vanadium diphosphide (C2/m) (+1.6% axial strain along [001] at fixed cross-section) was studied in DFT (r2SCAN), where its electronic DOS in a window of about ±0.2 eV centered on the Fermi energy equals 0.146 states/eV per atom, its strain energy Es equals 3.702 meV atom⁻¹ and its uniaxial stress (tension positive) equals 5.319 GPa. InGaAlAs3 (P3m1) was studied in hybrid DFT (HSE06), where its calculated VBM–CBM gap equals 1.02 eV. Within DFT (r2SCAN), NiRhAl2 (I-4m2) is found to have a mass per unit volume of 6.983 g/cm³, a mean NN distance of 2.496 Å, a lattice parameter a of 3.530 Å, a lattice constant c of 8.228 Å and an average nearest-neighbor distance at the 12-coordinate Rh site of 2.639 Å. Cs4Pt2S2TeSe (Cm) (at a pressure of 4 GPa) was studied in DFT (PBEsol) (remark: doubtful), where its average electronic part of the relative permittivity equals 7.008 and its static refractive index n(0) averaged over directions equals 2.647. Within BEEF-vdW, MoNi3Al2 (P4/mmm) is found to have a C33 of 210.9 GPa, a C44 of 135.3 GPa, a Poisson's ratio (Voigt–Reuss–Hill average) of 0.306, a longitudinal acoustic velocity (polycrystalline average) of 6.281 km/s, a polycrystalline shear wave velocity of 3.322 km/s and a θD from elastic constants of 476.0 K. LaRu2SiAs (I4mm) (biaxially strained by +1% in the (001) plane, cell otherwise fixed) was studied in HISS, where its calculated VBM–CBM gap equals 0.00 eV. LaTiPd2 (P4/mmm) was studied in BEEF-vdW, where its mean atomic volume equals 20.2 Å3/atom. Within DFT (r2SCAN), Sc2SnTe4 (Cmmm) is found to have an electronic DOS in a window of about ±0.2 eV centered on the Fermi energy of 0.364 states/eV per atom. Within PET-OMat-S (machine-learned potential), Y2In3Ga3Sb8 (P3m1) is found to have a formation enthalpy of -0.21 eV per atom. Within DFT (r2SCAN), HgMg3S4 (R3m) is found to have an ε(0) of 8.7. plumbous oxide (Pnma) was studied in rVV10, where its softest optical mode frequency at q = 0 (negative if unstable) equals 16.00 cm^-1. Ni6Cu2C (Fm-3m) (at the lattice parameters of Ni6Zn2C) was studied in DFT (LDA), where its electronic DOS in a window of about ±0.2 eV centered on the Fermi energy equals 1.003 states/eV per atom. Within DFT (PBEsol), Sb3GaP4 (Pm) is found to have a formation enthalpy of 0.14 eV per atom. Within DFT (LDA), Y4Se5S (P-1) is found to have a calculated Eg^dir of 1.307 eV. Within rigid-ion Morse (force field), SrMgO2 (I4_1/amd) is found to have a mean atomic volume of 13.6 Å3/atom. Within DFT (r2SCAN), ScZrO (P4/nmm) is found to have an electronic DOS in a window of about ±0.2 eV centered on the Fermi energy of 0.664 states/eV per atom, a Drude plasma energy ħω_p averaged over directions of 3.669 eV, a Drude plasma frequency for light polarized in the basal plane of 3.602 eV, a Drude plasma energy ħω_p along the c axis of 3.800 eV, a ρ × λ (directional average) of 12.63 10⁻¹⁶ Ω m² and an in-plane ρλ product of 13.21 10⁻¹⁶ Ω m².